Calculated properties

Task: estimate the r2SCAN+rVV10 result for the (0001) face of Gd2C in No. 166.
Answer: electron work function 3.59 eV

Q: What does DFT (r2SCAN) give for the (101) face of WScSi in No. 62?
A: The electron work function is 3.67 eV.

Q: What does r2SCAN+rVV10 give for the (01-12) face of Sc4S in No. 166?
A: The electron work function is 3.16 eV.

Task: estimate the DFT (r2SCAN) result for the (023) face of FeHf3N in No. 63.
Answer: electron work function 3.88 eV

Q: What does DFT-PBEsol give for the (0001) face of Hf3CaN4 in No. 194?
A: The electron work function is 3.13 eV.

Q: What does DFT (LDA) give for the (11-21) face of C40 NbSi2?
A: The electron work function is 4.55 eV.
In the lab, NbSi2 (P6222) shows a work function of 4.19 eV (298 K).

Q: What does DFT (r2SCAN) give for the (021) face of Ga2PdTm in No. 63?
A: The electron work function is 3.69 eV.

Task: estimate the RPBE result for the (201) surface of AgSbTe2 in P4/mmm.
Answer: electron work function 4.59 eV

Task: estimate the DFT (r2SCAN) result for the (105) face of Ga4HgRh5 in No. 123.
Answer: electron work function 4.83 eV

Task: estimate the DFT (r2SCAN) result for the (013) face of CuPdY in No. 51.
Answer: electron work function 3.55 eV

Task: estimate the r2SCAN+rVV10 result for the (001) face of Y2LaTe4 in No. 63.
Answer: electron work function 3.79 eV

Task: estimate the DFT (r2SCAN) result for the (001) face of Au5AgSi in No. 123.
Answer: electron work function 5.12 eV